DFT results

formula & symmetry & case & functional & remark & formation enthalpy [eV] \\
\hline
ScZnAlO$_4$ & R3m & V$_\text{Al}$[0], 28-atom supercell, referenced to the pure elements & r2SCAN & doubtful: it includes the strain energy of another functional's geometry & 12.22 \\